First-principles data

ThPt5 (P6/mmm); GGA-PBEsol; ρ_calc 18.49 g/cm³; avg. NN distance rNN 2.744 Å; length of lattice vector a 5.345 Å; c 4.382 Å; average Pt-site bond length (first coordination sphere) 2.678 Å
TiVO4 (I41md); GGA-PBE; ρ_calc 4.341 g/cm³; avg. NN distance rNN 1.846 Å
Ta (Im-3m), +2% biaxial strain in the (001) plane; GGA-PBE; ρ_calc 16.17 g/cm³; avg. NN distance rNN 2.891 Å; shortest Ta nearest-neighbour distance 2.891 Å; maximum distance from Ta to its first-shell neighbors 2.891 Å; εzz (z normal to the (001) plane) -2.251 %; vs experimental value: unstrained Ta (Im-3m): density = 16.6 g/cm³ (bulk)
tetragonal Ba2SbVO6 (P4/mmm), AFM, alternating (001) planes; GGA-PBE; ρ_calc 6.487 g/cm³; avg. NN distance rNN 2.201 Å